Computed values

- the reaction MoOCl4* + H* → MoOCl3* + HCl* on Si-terminated tetragonal MoSi2(112) precovered with 7.3 H per nm², 1.24 nm² cell: harmonic transition-state theory on optB88-vdW//rev-vdW-DF2 (remark: the same calculation in rev-vdW-DF2 missed its lab check on clean surfaces' barriers; the layer rearranges into a higher form than its reference, and a lower one may exist; the surface itself rearranges; the barrier may be too low, as DFT didn't follow the whole path; DFT didn't follow the whole path; may be too fast, as any rise to the separated fragments isn't counted; further bonds break past the saddle) base-10 logarithm of the per-site forward rate constant in s⁻¹ at 200 °C and unit coverages -7.6, base-10 logarithm of the per-site forward rate constant in s⁻¹ at 300 °C and unit coverages -4.0, base-10 logarithm of the per-site forward rate constant in s⁻¹ at 400 °C and unit coverages -1.5
- zinc-blende GaAs, Ga-on-As antisite defect paired with a B dopant on a Ga site, charge +1, spin 1/2, about Cs symmetry, nucleus: As with 4 Ga at 2.44 to 2.47 Å, 4.04 Å from the atom with the most spin, mean of 2 alike: r2SCAN on HSE06 geometries (remark: probably depends on the cell's size) ⁷⁵As nuclear quadrupole coupling constant 18.3 MHz, Voronoi spin population of the atom 0.068 electrons
- β-Si3N4(0001) surface with 6.0 NH2 and 6.0 NH groups per nm², C atom (in a molecule with no bond to the surface; bonded to H, 2 C and Hf; one of 8 alike) of intact adsorbed Hf(MeCp)2Me(OMe), surface coverage 0.67 nm⁻²: PBEsol ΔSCF on r2SCAN+rVV10 geometries (remark: not checked against measurements) core-level C 1s binding-energy shift (relative to C bonded to H, 2 C and Hf in gaseous Hf(MeCp)2Me(OMe), a mean over 8 such atoms) -1.01 eV
- amorphous Ga2O3, Ga atom (bonded to 4 O; 3.95 Å from the defect) at interstitial H (charge -1; as H on metal; nearest metals Ga at 1.7 Å, Ga at 1.8 Å, Ga at 2.6 Å, Ga at 2.9 Å and Ga at 3.2 Å): r²SCAN (remark: such values missed their lab check; a learned potential made the glass; usually not the lowest form at this charge; the sign means little, as η is near 1) gallium-71 quadrupolar coupling C_Q 20.2 MHz, η (EFG) 0.93
- a-InGaZnO4 (low density, 5.24 g/cc), O atom (bonded to 3 In and 1 Zn; 3.43 Å from the defect) at an O vacancy holding two H (charge 0; as two H on metals; the missing O was bonded to 1 In, 1 Ga and 1 Zn; nearest metals Ga at 1.7 Å, Zn at 2.0 Å, In at 2.6 Å, Zn at 3.0 Å and In at 3.6 Å): r²SCAN (remark: such values missed their lab check; a learned potential made the glass; includes a lasting rearrangement of the glass) ¹⁷O C_Q 3.17 MHz, η (EFG) 0.66
- protonolysis reaction SiH2I2(g) + (CH3)2NNH2(g) → SiH2INHN(CH3)2(g) + HI(g): ωB97X-D3(BJ) internuclear separation of the reacting Si–I bond in the first reactant 2.41 angstrom, Mayer bond index for the Si-I bond that reacts in the first reactant 1.18, first reactant's Hirshfeld charge on silicon 0.24 e, H–N interatomic distance for the bond undergoing reaction in the second reactant 1.01 angstrom, Mayer bond order (MBO) of the reactive H–N bond in the second reactant 0.99
- a 5-atom Ti cluster on bare monoclinic HfO2(-111), unreacted with the surface: PBEsol (remark: the same calculation in r2SCAN+rVV10 missed its lab check; the flat form isn't level) heaped or upright minus flat-lying energy difference -0.21 eV
- rutile GeO2 in P4_2/mnm, no. 136, P interstitial: DD-RSH-CAM (remark: a lower state may be missing; this method missed its lab check) minimum stable charge state 0.00 e
- Mo(110)-(2×1) with 0.5 ML of O in threefold hollow sites, C atom (bonded to 3 H and C; C-C 1.51 Å) of intact adsorbed Hf(NEtMe)4, surface coverage 0.55 nm⁻²: r2SCAN ΔSCF on r2SCAN+rVV10 geometries (remark: its lab check passed, but had no case like this; at best metastable, as a reacted form is lower) EB(C 1s) (EF = 0, calibrated to one experimental line) 284.19 eV
- the gas-phase abstraction Ga(C2H5)3 + NH2 → Ga(C2H4)(C2H5)2 + NH3: ωB97M-V//ωB97X-D3(BJ) ΔHr(T = 298 K) -75.0 kJ/mol, Gibbs free energy of reaction at 100 °C and 1 bar -73.8 kJ/mol, Gibbs free energy of reaction at 200 °C and 1 bar -74.1 kJ/mol, Gibbs free energy of reaction at 300 °C and 1 bar -74.6 kJ/mol, Gibbs free energy of reaction at 400 °C and 1 bar -75.2 kJ/mol
- amorphous In-Zn oxide (In:Zn = 5:1), O atom (neighbours In at 2.03 Å (which has 6 O), In at 2.03 Å (6 O), In at 2.10 Å (6 O); 3.63 Å from the defect) at an O vacancy holding one H (charge -1; as H on metal; the missing O was bonded to 3 In; nearest metals In at 1.8 Å, In at 2.1 Å, In at 2.4 Å, In at 3.4 Å and In at 3.6 Å): HSE06 on r2SCAN geometries (remark: such values missed their lab check; a learned potential made the glass; it may ionize in a larger cell; metals trap two of the electrons, and in HSE06 such forms are almost never as stable as charge +1) ¹⁷O C_Q 4.36 MHz, η (EFG) 0.15
- Cl_i defect in amorphous Ga-Zn oxide, cation ratio Ga:Zn = 5:1, EF − E_CBM = 0, Δμ = 0 with respect to ½Cl2: HSE06 (remark: a learned potential made the glass; not checked against measurements) σ(E_f) over sites, q = -1 0.23 eV
- wurtzite AlN in P6_3mc, no. 186, Ta dopant on an Al site, charge 0, spin 1, about C3v symmetry, nucleus: Ta with 5 N at 2.04 to 2.65 Å, part of the defect and with the most spin: r2SCAN on HSE06 geometries (remark: transition-metal guests' couplings missed their lab check; the orbital term is left out, and may be large; the isotropic part lacks core polarization; in a test radical the isotropic part was over 25% off the all-electron value) tantalum-181 axial hyperfine constant (A∥ − a)/2 20.8 MHz
- [MoO2(C6H4O2)2]2− in water, octahedral, singlet, ligand bound by 4 phenolic O; ligand, in any protonation state: catecholate: B3LYP-D4/C-PCM with 12 explicit outer waters mean bond length from Mo to the ligand's phenolic O 2.070 angstrom, average Mo=O bond length 1.743 angstrom, nHB donated to outer-shell waters 0.00, nHB accepted from outer-shell waters 7
- W2N in I41/amd, Sc on W's site: PBEsol on r2SCAN geometries (remark: not checked against measurements; the host's order may not be its lowest) dissolution energy of Sc with elemental bulk Sc and W as reference states -2.64 eV
- 4H-SiC, Rh interstitial, 4H polytype, charge state +3: r²SCAN mean net Bader charge of 3 carbon atoms located 2.2 Å from the center of the defect (algebraically lower of 2 site types there) -2.47 e, C Bader charge averaged over 3 atoms of the type with the higher signed value among 2 types 2.2 Å from the defect center -2.38 e, average net Bader charge of 3 silicon atoms at a distance of 2.2 Å from the defect centre 2.67 e, average net Bader charge of 3 silicon atoms at a distance of 2.7 Å from the defect centre 2.73 e, average net Bader charge of 3 silicon atoms at a distance of 3.6 Å from the defect centre 2.73 e